{"formula": "amorphous mixed oxide of indium, gallium and zinc in the atomic proportions 4:1:1", "case": "In atom (neighbours O at 2.01, 2.12, 2.12, 2.27 and 2.31 Å; nearest metal Zn at 3.01 Å; 2.61 Å from the defect) at an O vacancy (charge +2; the missing O was bonded to 3 In and 1 Ga; nearest metals Ga at 2.3 Å, In at 2.6 Å, In at 2.6 Å, In at 2.6 Å and Zn at 2.7 Å)", "xc": "r²SCAN", "remark": "not checked against measurements; a learned potential made the glass; without the cell's charged background, about 0.2 eV higher per unit of positive charge; with the core hole its sign may differ", "In 1s binding energy shift without final-state effects, relative to the In average in the defect-free film [eV]": 0.69, "change in the atom's initial-state In 1s binding energy on introducing the defect [eV]": 0.39}
{"formula": "amorphous mixed oxide of indium, gallium and zinc in the atomic proportions 2:1:3", "case": "In atom (with a share of the trapped electrons; neighbours O at 2.18, 2.24, 2.30 and 2.30 Å; nearest metal Zn at 3.05 Å; 1.75 Å from the defect) at an O vacancy (charge 0; the missing O was bonded to 2 In and 1 Zn; nearest metals In at 1.7 Å, In at 2.2 Å, Zn at 2.4 Å, In at 3.0 Å and In at 3.1 Å)", "xc": "r²SCAN", "remark": "not checked against measurements; a learned potential made the glass; with the core hole its sign may differ", "In 1s binding energy shift without final-state effects, relative to the In average in the defect-free film [eV]": 0.40, "change in the atom's initial-state In 1s binding energy on introducing the defect [eV]": 0.30}
{"formula": "amorphous In-Zn oxide (In:Zn = 2:1)", "case": "In atom (neighbours O at 2.06, 2.13, 2.20 and 2.21 Å; H at 1.77 Å; nearest metal Zn at 3.24 Å; 1.77 Å from the defect) at an O vacancy holding two H (charge +2; as one H on metal and a hydroxyl; the missing O was bonded to 4 In; nearest metals In at 2.1 Å, In at 2.3 Å, In at 2.3 Å, In at 2.7 Å and Zn at 3.7 Å)", "xc": "r²SCAN", "remark": "not checked against measurements; a learned potential made the glass; without the cell's charged background, about 0.2 eV higher per unit of positive charge; with the core hole its sign may differ", "In 1s binding energy shift without final-state effects, relative to the In average in the defect-free film [eV]": 0.24, "change in the atom's initial-state In 1s binding energy on introducing the defect [eV]": 0.25}
{"formula": "amorphous indium gallium oxide with an atomic In:Ga ratio of 2:1", "case": "In atom (bonded to 5 O; 3.19 Å from the defect) at an O vacancy with one H 4.1 Å away (charge -1; as H on metal; the missing O was bonded to 1 In and 2 Ga; the metals nearest to the vacant site are In at 1.6 Å, In at 1.6 Å, In at 2.9 Å, In at 3.2 Å and Ga at 3.5 Å)", "xc": "r²SCAN", "remark": "not checked against measurements; a learned potential made the glass; metals trap two of the electrons, and in HSE06 such forms are almost never as stable as charge +1; without the cell's charged background, about 0.2 eV higher per unit of positive charge; with the core hole its sign may differ", "In 1s binding energy shift without final-state effects, relative to the In average in the defect-free film [eV]": 0.02, "change in the atom's initial-state In 1s binding energy on introducing the defect [eV]": -0.12}
{"formula": "amorphous mixed oxide of indium, gallium and zinc in the atomic proportions 2:3:1", "case": "In atom (bonded to 5 O; 2.82 Å from the defect) at interstitial H (charge -1; as a hydroxyl; nearest metals Zn at 2.4 Å, In at 2.5 Å, In at 2.5 Å, Ga at 2.7 Å and Ga at 2.7 Å)", "xc": "r²SCAN", "remark": "not checked against measurements; a learned potential made the glass; metals trap two of the electrons, and in HSE06 such forms are almost never as stable as charge +1; without the cell's charged background, about 0.2 eV higher per unit of positive charge; with the core hole its sign may differ", "In 1s binding energy shift without final-state effects, relative to the In average in the defect-free film [eV]": 0.18, "change in the atom's initial-state In 1s binding energy on introducing the defect [eV]": 0.03}
{"formula": "amorphous indium zinc oxide with an atomic In:Zn ratio of 1:1", "case": "In atom (bonded to 6 O; 3.72 Å from the defect) at an O vacancy (charge 0; the missing O was bonded to 2 In and 2 Zn; nearest metals In at 1.7 Å, In at 2.0 Å, Zn at 2.1 Å, Zn at 2.5 Å and In at 3.6 Å)", "xc": "r²SCAN", "remark": "not checked against measurements; a learned potential made the glass; with the core hole its sign may differ", "In 1s binding energy shift without final-state effects, relative to the In average in the defect-free film [eV]": -0.11, "change in the atom's initial-state In 1s binding energy on introducing the defect [eV]": 0.00}
{"formula": "amorphous In-Zn oxide (In:Zn = 1:2)", "case": "In atom (bonded to 4 O; to 5 O without the defect; 1.81 Å from the defect) at an O vacancy (charge 0; the missing O was bonded to 2 In and 1 Zn; nearest metals Zn at 1.6 Å, In at 1.7 Å, In at 1.8 Å, In at 3.3 Å and Zn at 3.6 Å)", "xc": "r²SCAN", "remark": "not checked against measurements; a learned potential made the glass; with the core hole its sign may differ", "In 1s binding energy shift without final-state effects, relative to the In average in the defect-free film [eV]": 0.67, "change in the atom's initial-state In 1s binding energy on introducing the defect [eV]": 0.65}
{"formula": "amorphous mixed oxide of indium, gallium and zinc in the atomic proportions 3:1:1", "case": "In atom (with a share of the trapped electrons; neighbours O at 2.21, 2.23, 2.29 and 2.42 Å; nearest metal In at 3.22 Å; 1.77 Å from the defect) at an O vacancy (charge 0; the missing O was bonded to 4 In; nearest metals In at 1.8 Å, In at 2.1 Å, In at 2.4 Å, In at 2.6 Å and In at 3.8 Å)", "xc": "r²SCAN", "remark": "not checked against measurements; a learned potential made the glass; with the core hole its sign may differ", "In 1s binding energy shift without final-state effects, relative to the In average in the defect-free film [eV]": 0.63, "change in the atom's initial-state In 1s binding energy on introducing the defect [eV]": 0.18}
{"formula": "amorphous indium gallium oxide with an atomic In:Ga ratio of 3:1", "case": "In atom (bonded to 6 O; 3.59 Å from the defect) at an O vacancy (charge +2; the missing O was bonded to 3 In; nearest metals In at 2.5 Å, In at 2.6 Å, In at 2.9 Å, Ga at 3.1 Å and In at 3.2 Å)", "xc": "r²SCAN", "remark": "not checked against measurements; a learned potential made the glass; includes a lasting rearrangement of the glass; without the cell's charged background, about 0.2 eV higher per unit of positive charge; with the core hole its sign may differ", "In 1s binding energy shift without final-state effects, relative to the In average in the defect-free film [eV]": 0.15, "change in the atom's initial-state In 1s binding energy on introducing the defect [eV]": -0.02}
{"formula": "amorphous mixed oxide of indium, gallium and zinc in the atomic proportions 3:2:1", "case": "In atom (neighbours O at 2.11, 2.20, 2.21, 2.25 and 2.40 Å; H at 1.85 Å; nearest metal Ga at 3.16 Å; 1.85 Å from the defect) at interstitial H (charge -1; as H on metal; nearest metals In at 1.8 Å, In at 1.9 Å, In at 2.7 Å, In at 3.0 Å and Zn at 3.2 Å)", "xc": "r²SCAN", "remark": "not checked against measurements; a learned potential made the glass; usually not the lowest form at this charge; without the cell's charged background, about 0.2 eV higher per unit of positive charge; with the core hole its sign may differ", "In 1s binding energy shift without final-state effects, relative to the In average in the defect-free film [eV]": 0.01, "change in the atom's initial-state In 1s binding energy on introducing the defect [eV]": 0.00}
{"formula": "amorphous mixed oxide of indium, gallium and zinc in the atomic proportions 10:1:1", "case": "In atom (bonded to 6 O; 3.79 Å from the defect) at an O vacancy holding one H (charge -1; as H on metal; the missing O was bonded to 2 In and 1 Ga; nearest metals In at 1.6 Å, In at 2.1 Å, Ga at 2.4 Å, Zn at 3.6 Å and In at 3.9 Å)", "xc": "r²SCAN", "remark": "not checked against measurements; a learned potential made the glass; it may ionize in a larger cell; metals trap two of the electrons, and in HSE06 such forms are almost never as stable as charge +1; without the cell's charged background, about 0.2 eV higher per unit of positive charge; with the core hole its sign may differ", "In 1s binding energy shift without final-state effects, relative to the In average in the defect-free film [eV]": -0.32, "change in the atom's initial-state In 1s binding energy on introducing the defect [eV]": 0.00}
{"formula": "amorphous In-Zn oxide (In:Zn = 5:1)", "case": "In atom (neighbours O at 2.16, 2.16, 2.24, 2.25 and 2.34 Å; H at 1.87 Å; nearest metal Zn at 3.15 Å; 1.87 Å from the defect) at an O vacancy holding two H (charge 0; as two H on metals; the missing O was bonded to 3 In; nearest metals In at 1.8 Å, In at 2.2 Å, In at 2.3 Å, In at 3.1 Å and In at 3.3 Å)", "xc": "r²SCAN", "remark": "not checked against measurements; a learned potential made the glass; includes a lasting rearrangement of the glass; with the core hole its sign may differ", "In 1s binding energy shift without final-state effects, relative to the In average in the defect-free film [eV]": 0.39, "change in the atom's initial-state In 1s binding energy on introducing the defect [eV]": 0.14}
{"formula": "amorphous form of In2O3", "case": "In atom (bonded to 6 O; 2.63 Å from the defect) at interstitial H (charge -1; as a hydroxyl; nearest metals In at 2.5 Å, In at 2.6 Å, In at 2.8 Å, In at 2.8 Å and In at 3.0 Å)", "xc": "r²SCAN", "remark": "not checked against measurements; a learned potential made the glass; it may ionize in a larger cell; metals trap two of the electrons, and in HSE06 such forms are almost never as stable as charge +1; includes a lasting rearrangement of the glass; without the cell's charged background, about 0.2 eV higher per unit of positive charge; with the core hole its sign may differ", "In 1s binding energy shift without final-state effects, relative to the In average in the defect-free film [eV]": -0.21, "change in the atom's initial-state In 1s binding energy on introducing the defect [eV]": 0.08}
{"formula": "amorphous In-Zn oxide (In:Zn = 1:3)", "case": "In atom (bonded to 5 O; 3.58 Å from the defect) at interstitial H (charge +1; as a hydroxyl; nearest metals Zn at 2.3 Å, Zn at 2.4 Å, In at 2.7 Å, Zn at 2.9 Å and Zn at 3.2 Å)", "xc": "r²SCAN", "remark": "not checked against measurements; a learned potential made the glass; includes a lasting rearrangement of the glass; without the cell's charged background, about 0.2 eV higher per unit of positive charge; with the core hole its sign may differ", "In 1s binding energy shift without final-state effects, relative to the In average in the defect-free film [eV]": 0.19, "change in the atom's initial-state In 1s binding energy on introducing the defect [eV]": 0.10}